Q: What does CCSD(T)//ωB97X-D3(BJ) give for H⁻ formation from gaseous SiH(NH₂) by electron-induced ion-pair dissociation, leaving Si(NH₂)⁺ (remark: not checked against measurements)?
A: The 0 K thermochemical limit for the reaction is 9.31 eV.

Q: What does CCSD(T)//ωB97X-D3(BJ) give for B(OH)₂⁺ formation from gas-phase BCl(OH)₂ (e⁻ + BCl(OH)₂ → B(OH)₂⁺ + Cl + 2e⁻) (remark: not checked against measurements)?
A: The 0 K thermochemical limit for the reaction is 12.00 eV.